DFT results

La2Y2PTeSe2 (P2/m), 2 + 2 superlattice; MACE-MPA-0 (machine-learned potential); shear modulus (Hill average): 35.76 GPa; Young's modulus (Hill average): 90.98 GPa; Poisson's ratio (Hill average): 0.272; longitudinal speed of sound in a polycrystal: 4.414 km/s; transverse speed of sound in a polycrystal: 2.470 km/s; elastic Debye temperature: 271.7 K